Ta2CrCu (space group Fm-3m) | MACE-MPA-0 (machine-learned potential) | incompressibility 248 GPa
Cs3KH3Br (space group Pmmm) | PBEsol | incompressibility 12 GPa
Sc6AgAuIn4 (space group I4/mmm) | PBEsol | incompressibility 82 GPa
CoPt2Ni2 (space group I4mm) | SevenNet-l3i5 (machine-learned potential) | incompressibility 217 GPa
Na2AcYSe4 (space group P2/m) | SevenNet-0 (machine-learned potential) | incompressibility 34 GPa
PdPt3Zn4 (space group P4/mmm) | PBEsol | incompressibility 194 GPa
In5GaS8 (space group I-4) | PET-OMAD-S (machine-learned potential) | incompressibility 47 GPa
TiMoN (space group P31m) | PBEsol | incompressibility 276 GPa
BeZn5S6 (space group P3m1) | PET-MAD-S 1.6 (machine-learned potential) | incompressibility 78 GPa
Al4Si3GeP4 (space group Cm) | HSE06 | incompressibility 89 GPa
MgHfF6 (space group Fm-3m) | PET-MAD-S 1.6 (machine-learned potential) | incompressibility 79 GPa
AgCu5 (space group P4/mmm) | HSE06 | incompressibility 117 GPa
In2PbBr6 (space group R3) | rVV10 | incompressibility 12 GPa
TaNbSi2P2 (space group P4mm) | PBEsol | incompressibility 187 GPa
Ca2GeO4 (space group Fddd) | rigid-ion Morse (force field) | incompressibility 91 GPa
V2Ga (space group I4/mmm) | PET-MAD-S 1.6 (machine-learned potential) | incompressibility 150 GPa
Cu2O3 (space group Fdd2) | PET-OMAD-S (machine-learned potential) | incompressibility 104 GPa
ordered Ga0.4Al0.6Sb (space group C2) | PET-OMAD-S (machine-learned potential) | incompressibility 48 GPa
zircon-type YVO4 | PBEsol | incompressibility 138 GPa; vs experimental value: bulk modulus = 138 GPa
Ge2Y2S5 (space group P-3m1) | BEEF-vdW | incompressibility 32 GPa
LiAsF6 (space group R-3) | PBEsol | incompressibility 16 GPa
CaFeMnP2 (space group I-4m2) | r2SCAN | incompressibility 93 GPa
W4Mo3 (space group R-3m) | MACE-MPA-0 (machine-learned potential) | incompressibility 344 GPa
Co4In3Ge (space group Pmmm) | PET-OMat-S (machine-learned potential) | incompressibility 121 GPa
RuRh2In2Ga (space group I4/mmm) | PET-OMat-S (machine-learned potential) | incompressibility 158 GPa
ZrRuPdGa (space group I-4m2) | PET-OMat-S (machine-learned potential) | incompressibility 167 GPa
ScNiCuZn (space group F-43m) | PET-OMat-S (machine-learned potential) | incompressibility 112 GPa
CaPd2AgZn2 (space group P-3m1) | HSE03 | incompressibility 67 GPa
HfRh2Cu (space group P4/mmm) | HSE06 | incompressibility 204 GPa
CdGaBiTe2Se2 (space group C2) | SevenNet-l3i5 (machine-learned potential) | incompressibility 25 GPa
CaNi2SiAs (space group I4mm) | HSE06 | incompressibility 109 GPa
GaAl4P2As3 (space group I-4m2) | GFN1-xTB (tight binding) | incompressibility 68 GPa